DFT results

r2SCAN predicts that In3Ga2As3Sb2(11-20) [R3m] (4.3 Å film) has a VBM depth below vacuum of 5.24 eV.

PBE gives ordered Cd0.5Zn0.5O(11-20) [P3m1] (6.9 Å film) a VBM depth below vacuum of 5.81 eV.

PBEsol gives the (100) surface of In2BAs3 [Imm2] (7.8 Å film) a VBM depth below vacuum of 4.80 eV.

r2SCAN predicts that a nanosheet of InGaSSe [R3m] (1 layer) (remark: doubtful) has a VBM depth below vacuum of 6.11 eV.

r2SCAN+D3(BJ) predicts that a sheet of SnPtS4 [C2/m] (2 layers) has a VBM depth below vacuum of 6.32 eV.

HSE06@PBE predicts that CdZnSSe(11-20) [P3m1] (8.2 Å film) has a VBM depth below vacuum of 6.68 eV.

HSE06@PBE predicts that a slab model of the (0001) surface of Si3N4 (about 7 Å thick, with As for the outermost N) has a VBM depth below vacuum of 5.85 eV.

optB88-vdW predicts that a nanosheet of BiSbTe3 [P2/m] (2 layers) has a VBM depth below vacuum of 5.04 eV.

PBEsol gives the (001) surface of YNbO4 (yttrium niobium oxide) [P2/c] (7.9 Å film) a VBM depth below vacuum of 7.22 eV.

HSE06 gives IrSbS(100) [Pmn2_1] (7.7 Å film) (remark: doubtful: the step to a band edge, which was taken from another method's bands, may not hold here) a VBM depth below vacuum of 5.20 eV.

LDA gives NaNCO(11-20) [R3m] (3.5 Å film) a VBM depth below vacuum of 6.85 eV.

SCAN predicts that GeSi5(100) [Imm2] (7.8 Å film, hydrogen-capped) has a VBM depth below vacuum of 4.92 eV.

LDA gives Ca2SbCl(11-20) [P3m1] (11.4 Å film) a VBM depth below vacuum of 4.18 eV.

rev-vdW-DF2 predicts that a nanosheet of BN [Fmm2] (4 layers) has a VBM depth below vacuum of 5.86 eV.

LDA gives Sn_In in a sheet of BiInS3 (bismuth indium sulfide) (1 in 7) (remark: doubtful) a VBM depth below vacuum of 5.46 eV.

r2SCAN+rVV10 gives a nanosheet of Bi3SbTe6 [Pm] (2 layers) (remark: doubtful) a VBM depth below vacuum of 5.24 eV.

PBE+D3(BJ) gives the (11-20) surface of Hg3S2Te [P3m1] (6.6 Å film) a VBM depth below vacuum of 5.32 eV.

In the lab, SiO2 (amorphous) shows an ionisation energy of 9.4 eV. r2SCAN+D4 gives the (110) surface of stishovite (SiO2) [P4_2/mnm] (11.9 Å film) a VBM depth below vacuum of 8.34 eV.

PBE predicts that the (001) surface of baddeleyite-type NbNO [P21/c] (5.1 Å film) has a VBM depth below vacuum of 6.47 eV.

PBEsol predicts that a sheet of SnS2 has a VBM depth below vacuum of 6.73 eV.

PBEsol predicts that ordered GaP0.8Sb0.2(100) [Imm2] (6.0 Å film) has a VBM depth below vacuum of 5.24 eV.

LDA predicts that In2AlP2As(11-20) [P3m1] (8.2 Å film) has a VBM depth below vacuum of 5.45 eV.

Experiment gives ZnS (phase not stated) an ionisation energy of 7.5 eV (photothreshold). HSE06+D3(BJ) predicts that the (11-20) surface of 9R-ZnS [R3m] (3.7 Å film) has a VBM depth below vacuum of 6.88 eV.

PBEsol predicts that the (110) surface of HfTiO4 [I41/amd] (4.8 Å film) has a VBM depth below vacuum of 7.59 eV.